Formula; Space group; Case; Method; Computed smallest direct gap [eV]
W₂MoO₉; Cmmm, No. 65; (100) plane strained biaxially by +1.5%; HSE06@PBE; 2.600